At the PBEsol on r2SCAN geometries level, a gallium dopant on a silicon site in orthorhombic titanium silicide (TiSi2) (space group Fddd) (chemical-potential range limited by precipitation of the pure elements or by vacancies forming spontaneously, without other compounds as competing phases) (remark: not checked against measurements) shows a heat of solution of bulk gallium at the Ti-rich limit of -0.36 eV and a heat of solution of bulk gallium at the Si-rich limit of 0.65 eV.
At the PBEsol on r2SCAN geometries level, an extra Mg atom in amorphous SiO2 of ordinary density, built by bond switching (charge +1, Fermi level at mid-gap, mean over cells' lowest sites) (remark: not checked against measurements; the glass is a bond-switching model) shows a formation energy in the Mg-rich limit (bulk Mg reference) of 0.70 eV and a solution energy with a gas-phase Mg atom as reference of -1.01 eV.
At the PBEsol on r2SCAN geometries level, interstitial W in TiB2 (space group P6/mmm) (remark: not checked against measurements; may not be converged with the cell's size; it pushes an atom of Ti off its site) shows a W defect formation energy (reference: elemental bulk W) of 12.76 eV.
According to PBE0-D3(BJ) on r2SCAN+rVV10 geometries, one N2 molecule in amorphous Si42C10O64 cell representing H-free SiOC with 9 at.% C (most stable site in a single supercell, center 3.22 Å from the nearest unperturbed host atom, shortest guest–host distance d(N–O) = 3.04 Å) (remark: not checked against measurements; the glass is a bond-switching model; for the intact gas, which may also react with the glass) has an E_sol (vs. free gas, < 0 if bound) of -0.30 eV.
At the PBEsol on r2SCAN geometries level, a zinc dopant on a nickel site in cubic Ni-Al compound NiAl (space group Pm-3m) (remark: not checked against measurements) shows an E_sol(Zn), μ_Zn = E_bulk(Zn), μ_Ni = E_bulk(Ni) of 1.42 eV.
At the RPBE on r2SCAN geometries level, a copper dopant on a nitrogen site in tetragonal tungsten nitride (W2N) (space group I4_1/amd) (remark: not checked against measurements; the host's order may not be its lowest) shows a heat of solution of copper (references: bulk Cu, N2) of 4.06 eV.
At the optB86b-vdW on r2SCAN geometries level, Al on W's site in WN (space group Pm-3m) (rich limits set by the pure elements or spontaneous vacancies, ignoring other compounds) (remark: not checked against measurements) shows a heat of solution of bulk aluminum at the W-rich limit of 0.65 eV and a heat of solution of bulk aluminum at the N-rich limit of -0.44 eV.
According to HSE06 on r2SCAN geometries, Bi interstitial in a-Al2O3 (defect charge 0, energetically preferred site of each cell, arithmetic mean over cells) (remark: not checked against measurements; a learned potential made the glass) has a solution energy with a gas-phase Bi atom as reference of 1.53 eV.
At the PBEsol on rescaled r2SCAN geometries level, interstitial C in TiAl3 (space group I4/mmm) (most stable site, C next to 4 Al and 2 Ti, C taken from diamond) (remark: not checked against measurements) shows a heat of solution without zero-point correction of 0.42 eV.
According to PBE0-D3(BJ) on r2SCAN+rVV10 geometries, one HF molecule in hydrogenated amorphous silicon carbide (SiC:H) with 42% H (modelled as Si40C44H60) (at one cell's lowest site, centred 2.49 Å from the nearest atom of the undisturbed glass, closest contact H to H 1.59 Å) (remark: not checked against measurements; the glass is a bond-switching model) has an E_sol (vs. free gas, < 0 if bound) of -0.37 eV.
At the RPBE on r2SCAN geometries level, copper on a lattice site in cubic Nb (space group Im-3m) (remark: not checked against measurements) shows a Cu defect formation energy (reference: elemental bulk Cu) of 0.37 eV.
According to r2SCAN on r2SCAN+rVV10 geometries, one NO molecule in OSG (SiCOH) with a Si-CH2-Si to Si-O-Si ratio of 1:3 (Si32C16O48H32 cell) (most stable site in a single supercell, center 2.3 Å from the nearest unperturbed host atom, shortest guest–host distance d(N–H) = 2.57 Å) (remark: not checked against measurements; the glass is a bond-switching model; the search can miss sites where the gas takes an electron or reacts) has an E_sol (vs. free gas, < 0 if bound) of -0.09 eV.
According to RPBE on r2SCAN geometries, W on Ru's site in Ru (space group P63/mmc) (remark: not checked against measurements) has a W defect formation energy (reference: elemental bulk W) of -0.27 eV.
According to r2SCAN+rVV10, one CH4 molecule in BPSG with an atomic ratio B:P:Si = 3:2:14 (modeled as Si28B6P4O75) (most stable site in a single supercell, center 3.03 Å from the nearest unperturbed host atom, shortest guest–host distance d(H–O) = 2.47 Å) (remark: not checked against measurements; the glass is a bond-switching model) has an E_sol (vs. free gas, < 0 if bound) of -0.32 eV and a vibrational zero-point contribution to the solution energy E_sol of 0.06 eV.
According to r2SCAN+rVV10, one CO molecule in organosilicate glass (SiCOH) with one methyl group to each Si (modelled as Si22C22O33H66) (at one cell's lowest site, centred 1 Å from the nearest atom of the undisturbed glass, closest contact O to H 2.65 Å) (remark: not checked against measurements; the glass is a bond-switching model) has an E_sol (vs. free gas, < 0 if bound) of -0.26 eV and a vibrational zero-point contribution to the solution energy E_sol of 0.03 eV.
At the PBE0-D3(BJ) on r2SCAN+rVV10 geometries level, one CO molecule in C96H54 model of a-C:H at 36 at% H (most stable site in a single supercell, center 2.64 Å from the nearest unperturbed host atom, shortest guest–host distance d(O–H) = 2.67 Å) (remark: not checked against measurements; the glass is a bond-switching model; for the intact gas, which may also react with the glass) shows an E_sol (vs. free gas, < 0 if bound) of -0.31 eV.
At the r2SCAN+rVV10 level, one HCl molecule in amorphous BN with sp² bonding (most stable site in a single supercell, center 3.25 Å from the nearest unperturbed host atom, shortest guest–host distance d(H–N) = 2.16 Å) (remark: not checked against measurements; the glass is a bond-switching model; for the intact gas, which may also react with the glass) shows an E_sol (vs. free gas, < 0 if bound) of -0.67 eV and a vibrational zero-point contribution to the solution energy E_sol of 0.05 eV.
At the rev-vdW-DF2 on r2SCAN+rVV10 geometries level, one HF molecule in organosilicate glass (SiCOH) with CH3/Si = 2/3 (Si27C18O45H54 model) (most stable site in a single supercell, center 2.61 Å from the nearest unperturbed host atom, shortest guest–host distance d(H–O) = 1.69 Å) (remark: not checked against measurements; the glass is a bond-switching model) shows an E_sol (vs. free gas, < 0 if bound) of -0.49 eV.
According to PBEsol on r2SCAN geometries, Mo interstitial in a-Ir45Ta55 (starting positions at the largest voids, after relaxation, mean over sites) (remark: not checked against measurements; a learned potential made the glass) has a formation energy in the Mo-rich limit (bulk Mo reference) of 0.29 eV and a solution energy at the transition state of the lowest-barrier hop (bulk Mo reference) of 1.91 eV.
According to HSE06 on r2SCAN geometries, Ca interstitial in a-SiO2 (q = +1, E_F = E_g/2 above the VBM, average of the lowest-energy sites of all cells) (remark: not checked against measurements; a learned potential made the glass) has a solution energy with a gas-phase Ca atom as reference of -2.72 eV.
At the rev-vdW-DF2 on r2SCAN+rVV10 geometries level, one Cl2 molecule in Si4O5N2 glass (most stable site in a single supercell, center 2.89 Å from the nearest unperturbed host atom, shortest guest–host distance d(Cl–O) = 3.02 Å) (remark: not checked against measurements; a learned potential made the glass; for the intact gas, which may also react with the glass) shows an E_sol (vs. free gas, < 0 if bound) of -0.43 eV.
According to r²SCAN, Rh interstitial in a-W2N (starting positions at the largest voids, after relaxation, mean over sites) (remark: not checked against measurements; a learned potential made the glass; the glass settled further at some sites) has a formation energy in the Rh-rich limit (bulk Rh reference) of -0.21 eV.
According to rev-vdW-DF2 on r2SCAN+rVV10 geometries, one triplet O2 molecule in Si2N2O glass (lowest-energy site in one cell, centered 2.62 Å from the nearest atom of the pristine glass, shortest O–O contact 2.67 Å) (remark: not checked against measurements; a learned potential made the glass; the search can miss sites where the gas takes an electron or reacts) has an E_sol (vs. free gas, < 0 if bound) of 0.07 eV.
At the r2SCAN+rVV10 level, one NH3 molecule in a-SiO2 with a low mass density (most stable site in a single supercell, center 2.39 Å from the nearest unperturbed host atom, shortest guest–host distance d(N–Si) = 1.98 Å) (remark: not checked against measurements; the glass is a bond-switching model) shows an E_sol (vs. free gas, < 0 if bound) of -0.82 eV and a vibrational zero-point contribution to the solution energy E_sol of 0.17 eV.